Simulation summary

Compound  Space group  System  Functional  Remark  Result
gaseous Ir(NH2)⁺  -  quartet, cation of: amidoiridium  ωB97X-D3(BJ)  -  harmonic frequency 1 of 6 (lowest to highest) 555 cm-1; harmonic frequency 2 of 6 (lowest to highest) 734 cm-1; harmonic frequency 3 of 6 (lowest to highest) 828 cm-1; harmonic frequency 4 of 6 (lowest to highest) 1589 cm-1; harmonic frequency 5 of 6 (lowest to highest) 3505 cm-1; harmonic frequency 6 of 6 (lowest to highest) 3615 cm-1
reaction AlH3(N(CH3)3)* → AlH2(N(CH3)3)* + H* on Al-terminated θ-CuAl2(001) precovered with 8.2 Cl per nm²  -  periodic surface cell of 1.46 square nanometres  optB88-vdW//rev-vdW-DF2  the same calculation in rev-vdW-DF2 missed its lab check on clean surfaces' barriers; the saddle has no imaginary mode on a rigid slab; the surface itself rearranges; the layer rearranges into a higher form than its reference, and a lower one may exist; it binds differently on the clean surface  transition-state destabilisation relative to the clean surface, both energies referenced to the gas (positive = less stable) -0.72 eV
HF adsorbed on bare Ni(100)  -  coverage 1.04 per nm², intact  RPBE  the same calculation in r2SCAN+rVV10 missed its lab check  adsorption energy E_ads (negative = exothermic) -0.08 eV
a-Ta2O5 (4.7 OH/nm²)  -  reaction O-H* + Hf(NEtMe)4 → O-Hf(NEtMe)3* + HNEtMe (Hf(NEtMe)4 = tetrakis(ethylmethylamido)hafnium), 1.27 nm² periodic slab model  optB88-vdW//r²SCAN+rVV10  not checked against measurements; one patch of a glass that a learned potential made; the slab has a lower form  energy of the adsorbed products relative to the separated reactants -3.10 eV; E(separated products) − E(separated reactants) -1.95 eV; desorption energy of the gaseous by-product 1.15 eV
bare Al(111)  -  N atom (in C2H6N; bonded to 2 C, and to Al of the surface) of the adsorbed product of the step SiMe3(NMe2) → SiMe3* + NMe2*, coverage 0.91 per nm²  r²SCAN ΔSCF on r²SCAN+rVV10 geometries  its lab check passed, but had no case like this; the product may have lower forms  N 1s core-level binding energy relative to EF (calibrated against one experimental peak) 397.42 eV
an O vacancy near the interface of amorphous La2O3 on amorphous SiO2  -  1.8 Å into the amorphous La2O3 from interface 1, total charge +2, reaction: H in the O vacancy + H on a nearby anion → the vacancy + H2  r²SCAN  one path at one site in one model; only H's modes are counted; not checked against measurements  vibrational zero-point term in the forward activation barrier for ¹H -0.066 eV; zero-point energy contribution to the forward reaction barrier for deuterium -0.047 eV; ΔZPE of the reverse barrier with hydrogen -0.036 eV; change in reverse barrier height due to zero-point energy, D case -0.026 eV; ZPE correction to ΔE_rxn with ordinary hydrogen (protium) -0.030 eV; zero-point energy correction to the reaction energy, with deuterium -0.021 eV
amorphous In-Ga oxide (In:Ga = 2:1)  -  O atom (bonded to 1 In and 2 Ga at 1.90 to 2.06 Å), defect-free, quenched sample 2  LAK on r²SCAN geometries  such values missed their lab check; a learned potential made the glass  ¹⁷O quadrupolar coupling constant C_Q 4.47 MHz
the reaction SiH3* → SiH2* + H* on Mo(321)  -  -  RPBE//rev-vdW-DF2  not checked against measurements  reaction energy for separately adsorbed reactants and products -0.48 eV
Ge dangling bond (backed by two O and one Ge) with added H near the interface of GeO2 on Ge(001) (model 2)  -  1.2 Å into the a-GeO2 from interface 1  HSE  one site in one model; a lower structure may be missing; not checked against measurements  energy of the passivation reaction with respect to free H2 molecules, for a Fermi level at the center of the Ge bandgap (negative values exothermic) -0.68 eV
zinc–oxygen bond breaking in Zn(OH)(H2O)2–OSn(OH)3 on reaction with HCl in water (cluster model of an oxide of indium, gallium, zinc or tin, for example IGZO or ITO)  -  pathway with the new ligand coordinating to the metal first, 3 additional explicit waters, preformed etchant complex at 1 mol/L  ωB97M-V/SMD//B3LYP-D4  this method missed its lab check; the change with temperature is unreliable; the metal has fewer neighbors than in many solids, so may react far more easily than its film; the metal may hold too few waters; ωB97M-V's barriers on metals are below measured ones; forms with a further bridge, which can be much lower, were left out  largest free energy barrier at 80 °C measured from the reactants or any preceding minimum 22.0 kJ/mol; log10 of the per-bond transition state theory rate in s⁻¹ at 80 °C with 1 M preformed etchant complex 9.6
amorphous In-Ga-Zn-O (In:Ga:Zn = 1:3:6)  -  O atom (bonded to 1 In, 1 Ga and 1 Zn; 3.07 Å from the defect) at an O vacancy holding two H (charge +2; as one H on metal and a hydroxyl; the missing O was bonded to 1 In, 1 Ga and 2 Zn; nearest metals Ga at 1.9 Å, Zn at 2.0 Å, Zn at 2.2 Å, In at 3.1 Å and Ga at 3.5 Å)  r²SCAN  such values missed their lab check; a learned potential made the glass  ¹⁷O quadrupolar coupling constant C_Q 4.42 MHz; quadrupolar asymmetry parameter ηQ 0.66
copper  Fm-3m, No. 225  Ta_Cu + H_i defect complex, supercell of 108 sites, pair distance 1.91 Å, 3 shared host neighbours, H with 3 neighbouring Cu  PBEsol on rescaled r²SCAN geometries  not checked against measurements  binding energy (positive for attraction) -0.135 eV